Computed values

4H-SiC(0001), with one H on each top Si atom, after adsorbing 6.1 HCl per nm², 0.98 nm² cell
functional: HSE06//r2SCAN+rVV10
remark: a rebuilt layer, which a real surface needn't reach; on the hexagonally stacked one of this polytype's two terraces; r2SCAN+rVV10 missed its lab check on level shifts
energy of the highest occupied electronic state in the slab's upper half, with the vacuum level at zero: -7.43 eV
LUMO energy of the top half of the slab with respect to the vacuum level: -3.67 eV

Si2H6* → SiH3SiH2* + H* on Si-terminated IrSi(011) (b < a < c) with 5.1 F nm⁻² preadsorbed, supercell area of 1.57 nm²
functional: RPBE//rev-vdW-DF2
remark: any barrier to entering the layer is left out
apparent activation energy relative to the gas-phase reactant: 0.45 eV

GaP (F-43m) with Te replacing 1.56% of the P atoms (3.9×10²⁰ cm⁻³), regularly spaced neutral dopants, constrained to the pristine r2SCAN cell, no SO coupling
functional: LAK on r2SCAN geometries
remark: not checked against measurements; the sampled k-points may miss some valleys
Fermi energy measured from the bottom of the conduction band: 0.135 eV

gaseous Ru(CO)2(CNMe), name: dicarbonyl(methyl isocyanide)ruthenium
functional: binary-encounter-Bethe (BEB) theory on G0W0 levels//ωB97X-D3(BJ)
remark: not checked against measurements
total cross section for ionization by electron impact at 50 eV: 19.8 Å²
total cross section for ionization by electron impact at 70 eV: 21.0 Å²
total cross section for ionization by electron impact at 100 eV: 20.7 Å²
total cross section for ionization by electron impact at 200 eV: 16.9 Å²
total cross section for ionization by electron impact at 500 eV: 10.1 Å²
total cross section for ionization by electron impact at 1000 eV: 6.21 Å²

amorphous In-Ga oxide (In:Ga = 3:1), Ga atom (bonded to 5 O at 1.82 to 2.22 Å), defect-free, quenched sample 7
functional: r2SCAN
remark: such values missed their lab check; a learned potential made the glass
⁷¹Ga quadrupole coupling constant (C_Q): 16.0 MHz
EFG asymmetry parameter η: 0.66

ferroelectric t-PbZr0.5Ti0.5O3(001) (P4mm) between (001)-oriented vanadium plates with no voltage across them, 17 cation planes thick, ending in PbO, ordered alloy, bcc V strained to fit the film, single domain
functional: r2SCAN+rVV10
remark: not checked against measurements; the electrode is strained by up to 5.3%; an interface reacted
out-of-plane internal field E_int in the film (positive if parallel to the polarization): -1.1 MV/cm

amorphous TiSi2O6, reaction Si-O + NH3 → Si-NH2 + H-O of one molecule with one Si-O bond, lowest found in a search over such bonds
functional: r2SCAN on r2SCAN+rVV10 geometries
remark: the same calculation in r2SCAN+rVV10 missed its lab check on reaction energies; a learned potential made the glass; the search is unsure in glasses with a metal; includes a lasting rearrangement of the glass
product-state energy with the free molecule plus empty glass as the zero of energy (negative = more stable): -0.53 eV

hydroxylated α-Al2O3(0001), with 15.3 bridging OH per nm², reaction O-H* + LaCp3 → O-La(C5H5)2* + CpH (first ligand exchange), cell area 1.37 nm²
functional: HSE06-D3(BJ)//r2SCAN+rVV10
position of the reacted slab's lowest empty electronic state relative to E_vac after release of any product gas: -1.50 eV

baddeleyite-type HfO2, (C_O–Si_Hf) defect complex, O site with Hf coordination number 4 and average bond distance 2.20 Å, supercell moment 0 μB for charge +2, 1 μB for charge +1, metastable atomic arrangement for charge +2
functional: DD-r2SCAN
remark: it has rearranged away from the named sites; one charge is never the lowest (negative U); such values missed their lab check
E(q = +2, Req of q = +1) − E(q = +2, Req of q = +2): 1.31 eV
S (q = +2, from the q = +1 geometry): 33
accepting-mode phonon energy ħΩ for charge state +2, along the +2/+1 configuration coordinate: 34 meV
E(q = +1, Req of q = +2) − E(q = +1, Req of q = +1): 1.30 eV
S (q = +1, from the q = +2 geometry): 35
accepting-mode phonon energy ħΩ for charge state +1, along the +2/+1 configuration coordinate: 32 meV

α-cristobalite SiO2(101) with 4.9 single silanols per nm², reaction O-Co(C5H5)* + H2S → O-Co(SH)* + CpH (co-reactant's ligand exchange; following O-H* + CoCp2 → O-Co(C5H5)* + CpH; the grafted Co is bonded to one O and one OH of the surface), 1.63 nm² cell
functional: r2SCAN+rVV10
remark: not checked against measurements; the reference surface isn't in its lowest form
desorption energy E_des (gaseous product): 1.05 eV

As adatom defect in free-standing monolayer WS2 (2H phase)
functional: rev-vdW-DF2
thermodynamically stable charge state with the Fermi level at mid-gap: 0.00 e

W(NtBu)2(NMe2)2 adsorbed on hydroxylated bixbyite In2O3(111), with 3.4 bridging OH per nm², molecular adsorption, coverage 0.56 nm⁻²
functional: rev-vdW-DF2//r2SCAN+rVV10
remark: not checked against measurements; a bond of the surface opens
adsorption energy, defined as E(adsorbate/surface) − E(surface) − E(free adsorbate): -1.22 eV